r2SCAN run on MgHf4Ir5 [P4/mmm] finished: electrons per atom (filled shells, Hf 5d) = 3.0, band centre from the Fermi level (filled shells, Hf 5d) = -3.81 eV, electrons per atom (filled shells, Ir 5d) = 8.1, band centre from the Fermi level (filled shells, Ir 5d) = -3.49 eV
r2SCAN run on Na3Ga(HPO4)(PO4)(OH) [C2/m] finished: elastic constant (C44) = 31.7 GPa, elastic constant (C55) = 39.8 GPa, elastic constant (C66) = 28.9 GPa, elastic constant (C15) = 8.2 GPa, elastic constant (C25) = 3.7 GPa, elastic constant (C35) = 2.7 GPa
r2SCAN+rVV10 run on Ca2FeCoB2 [P-4m2] finished: electrons per atom (filled shells, Fe 3d) = 7.0, band centre from the Fermi level (filled shells, Fe 3d) = -2.21 eV, electrons per atom (filled shells, Co 3d) = 7.9, band centre from the Fermi level (filled shells, Co 3d) = -2.21 eV, electrons per atom (filled shells, B 2p) = 2.8, band centre from the Fermi level (filled shells, B 2p) = -3.19 eV
r2SCAN+rVV10 run on La5PdBi2 [Pnma] finished: calculated band gap = 0.0 eV
r2SCAN run on SrAuGa [P63/mmc] finished: unscreened plasma energy of free electrons = 5.54 eV, least unscreened plasma energy over polarisations = 5.02 eV, lowest plasmon = 3.42 eV, width of clear window above plasmon = 0.06 eV, plasmonic quality −ε1/ε2 at 633 nm = 0.83, sunlight absorbed by an opaque piece = 32 %
r2SCAN run on LaAuGa [Imm2] finished: mean Bader charge (La) = 1.55 e, mean Bader charge (Au) = -1.27 e, mean Bader charge (Ga) = -0.27 e
r2SCAN run on Y4CPS2 [P2/m] finished: field gradient Vzz (C) = 0.22 ×10²¹ V/m², field gradient's asymmetry (C) = 0.08, field gradient Vzz (P) = 0.64 ×10²¹ V/m², field gradient's asymmetry (P) = 0.26
r2SCAN+SOC run on Sc2SnSe4 [Fd-3m] finished: r2SCAN gap with the coupling = 0.67 eV
r2SCAN run on Ca2Pd5SnGe2 [P4/mbm] finished: width of hyperbolic range = 0.00 eV, mean interband ε2 from 800 to 2500 nm = 41
r2SCAN run on EuRuB4 [Pbam] finished: states at the Fermi level = 0.43 per eV per atom
r2SCAN+rVV10 run on RbCuHgCl4 [P21/m] finished: calculated band gap = 1.3 eV
r2SCAN+U run on Ba2CoF6 [Cmce] finished: elastic constant (C11) = 136 GPa, elastic constant (C12) = 33.9 GPa, elastic constant (C13) = 31.9 GPa, elastic constant (C22) = 110 GPa, elastic constant (C23) = 57.3 GPa, elastic constant (C33) = 113 GPa
r2SCAN run on YSc2P3 [P-3m1] finished: colour CIELAB (L*) = 69, colour CIELAB (a*) = 0.00, colour CIELAB (b*) = 1, colour CIELAB (C*) = 1
HSE06 run on Li6SnI8 [Fm-3m] finished: calculated band gap = 3.1 eV
r2SCAN run on Y5Zr [Amm2] finished: net moment = 0.4 μB/atom
r2SCAN+U+rVV10 run on Fe2(C2O4)(HPO4)2·4H2O [P21/c] finished: elastic constant (C44) = 30.2 GPa, elastic constant (C55) = 21.4 GPa, elastic constant (C66) = 21.1 GPa, elastic constant (C15) = 3.4 GPa, elastic constant (C25) = 7.3 GPa, elastic constant (C35) = -2.8 GPa
r2SCAN run on MnS2 [Fd-3m] finished: electrons per atom (filled shells, Mn 3d) = 5.2, band centre from the Fermi level (filled shells, Mn 3d) = -3.75 eV, electrons per atom (filled shells, S 3p) = 4.6, band centre from the Fermi level (filled shells, S 3p) = -3.31 eV
HSE06 run on KSbF4 [Pmmn] finished: calculated least direct gap = 5.74 eV, calculated band gap with spin-orbit coupling = 5.63 eV, calculated least direct gap with spin-orbit coupling = 5.70 eV
r2SCAN run on SrTiAsF [P4/nmm] finished: bulk modulus = 67 GPa
r2SCAN run on Sr2ZnInO5 [Cmc21] finished: electrons per atom (filled shells, Zn 3d) = 9.9, band centre from the valence band top (filled shells, Zn 3d) = -4.65 eV, electrons per atom (filled shells, In 5s) = 0.6, band centre from the valence band top (filled shells, In 5s) = -4.66 eV, electrons per atom (filled shells, In 5p) = 0.7, band centre from the valence band top (filled shells, In 5p) = -2.76 eV
r2SCAN+U run on K5Np3O12 [P-62m] finished: volume = 17 Å³/atom
r2SCAN+rVV10 shifted to the HSE06 gap run on C13H9CdNO4 [C2/c] finished: refractive index at long wavelengths = 1.73, electronic permittivity = 3.01, refractive index at 589 nm = 1.78, birefringence at long wavelengths = 0.355, birefringence at 589 nm = 0.397, Abbe number = 24
r2SCAN run on YMgSi2 [Pnma] finished: states at the Fermi level = 0.26 per eV per atom
r2SCAN run on Sr2Zn4GaSn3 [P-4m2] finished: field gradient Vzz (Sr) = 2.01 ×10²¹ V/m², field gradient's asymmetry (Sr) = 0.32, quadrupole coupling size (Sr) = 14.8 MHz, highest NQR line (Sr) = 2.45 MHz, field gradient Vzz (Ga) = -8.47 ×10²¹ V/m², field gradient's asymmetry (Ga) = 0.00